Computed values

Within GGA-PBEsol, Se on a lattice site (Se_Ge) in α-germanium (zero net charge) (remark: rough, as its electronic state depends on the k-points; the host's gap nearly or wholly closes in this functional; the force constants are rough) is found to have an on-site IFC of Se (softest axis) of 5.3 eV/Å², an on-site IFC of Se (intermediate axis) of 5.3 eV/Å² and a Se self-force constant along the stiffest principal axis of 6.4 eV/Å².
Within harmonic transition-state theory on r2SCAN+rVV10//rev-vdW-DF2, cyclo[CH2CH2CH2CHCH2CH2CHCH]* → cod* + H* on Ru(0001) (cod: 1,5-cyclooctadiene) (remark: the same calculation in rev-vdW-DF2 missed its lab check on barriers) is found to have a lg(k_fwd/s⁻¹) at 200 °C of 8.7, a lg(k_fwd/s⁻¹) at 300 °C of 9.5, a lg(k_fwd/s⁻¹) at 400 °C of 10.1 and a log10 of the backward rate constant in site⁻¹ s⁻¹ at 300 °C and unit coverages of 4.9.
gaseous P(O)H⁺ (doublet, cation of: hydridooxophosphorus) was studied in ωB97X-D3(BJ), where its P–O interatomic distance equals 1.455 angstrom, its P–H interatomic distance equals 1.470 angstrom and its θ(H–P–O) equals 107 deg.
A vacancy–S defect pair (V_O–S_O) in monoclinic hafnium oxide (lowest-energy structure on the migration pathway) was studied in GGA-PBEsol (remark: a rival form or path lies close; not checked against measurements), where its V_rel (q = +2, E_F = VBM) equals 7.5 Å³ and its relaxation volume for q = +2, E_F at the CBM equals 10.5 Å³.
Within ωB97M-V//ωB97X-D3(BJ), dissociative electron attachment to gas-phase RuHF yielding RuF⁻ + H (remark: not checked against measurements; a ground state's spin is unsure) is found to have a thermodynamic threshold energy at 0 K of 1.42 eV.
Within HISS, F on O's site in amorphous In-Ga-Zn oxide (In:Ga:Zn = 5:1:6) (at an O site originally bonded to Zn at 1.99 Å, In at 2.05 Å, Zn at 2.12 Å, In at 2.31 Å, Fermi level at the conduction band minimum, against ½F2 and ½O2) (remark: a learned potential made the glass; not checked against measurements; one site in one model) is found to have an E_form, charge state +1 of -1.09 eV.
Within r2SCAN+rVV10, one H2O molecule in amorphous Si36N22C28H54 (SiCN:H, [H] = 39 at.%) (bottleneck geometry for a single cell: centre to nearest atom of the empty glass 1.24 Å, shortest guest–glass separation H···N 1.76 Å) (remark: not checked against measurements; the glass is a bond-switching model; for the intact gas, which may also react with the glass) is found to have a permeation energy barrier ΔE_perm (top of the easiest pathway through the glass, with the free gas as zero) of 0.78 eV, a migration barrier from the lowest-energy site to the highest saddle point on the most favorable path through the glass of 1.51 eV and a zero-point energy correction to the permeation barrier of 0.10 eV.
Be2Ta3 (space group P4/mbm, #127) was studied in r2SCAN with spin–orbit coupling (remark: not checked against measurements), where its Sharvin conductance per unit area through the (001) plane equals 0.941 ×10¹⁵ S/m², its Sharvin conductance per unit area through the (100) plane equals 0.675 ×10¹⁵ S/m², its Sharvin conductance per unit area through the (110) plane equals 0.640 ×10¹⁵ S/m², its Sharvin conductance per unit area through the (101) plane equals 0.911 ×10¹⁵ S/m², its Sharvin conductance per unit area through the (111) plane equals 0.872 ×10¹⁵ S/m² and its orientation-averaged ballistic conductance per unit area equals 0.775 ×10¹⁵ S/m².
the gas-phase reaction AlH2F → AlH + HF was studied in ωB97M-V//PBE0-D3(BJ) (remark: not checked against measurements), where its 298 K reaction enthalpy equals 294.7 kJ mol⁻¹, its ΔG (298 K, 1 bar) equals 259 kJ mol⁻¹, its ΔG (500 K, 1 bar) equals 234 kJ mol⁻¹ and its ΔG (700 K, 1 bar) equals 210 kJ mol⁻¹.
A Cl interstitial defect (Cl_i) in anatase (titanium dioxide) was studied in DD-RSH-CAM (remark: this charge state isn't settled), where its distance between Cl and its nearest neighbor O in the +5 charge state equals 1.49 angstrom, its distance between Cl and its nearest neighbor O in the +3 charge state equals 1.60 angstrom, its distance between Cl and its nearest neighbor O in the +1 charge state equals 1.68 angstrom, its distance between Cl and its nearest neighbor O in the 0 charge state equals 2.13 angstrom and its distance between Cl and its nearest neighbor Ti in the -1 charge state equals 2.34 angstrom.
Within r2SCAN+rVV10, H-adsorbed Si(111) (θ = 11.7 H/nm², clean starting surface: 2×2 with adatoms and rest atoms) (periodic surface cell, 1.53 nm² in area) (remark: a rebuilt layer, which a real surface needn't reach; from a provisional projection) is found to have a mean ICOHP of the intact Si–Si back bonds before modification, for surface Si bonded to 1 H of the added atoms of -5.18 eV and a mean ICOHP per intact Si–Si back bond in the modified surface, surface Si carrying 1 added H of -5.56 eV.
Within HSE06+rVV10 on r2SCAN+rVV10 geometries, lone Pd atom on a substrate-free pristine 1T-ZrS2 single layer (remark: not checked against measurements; may not be converged) is found to have a permeation barrier across the sheet, referenced to the landing site of 2.78 eV.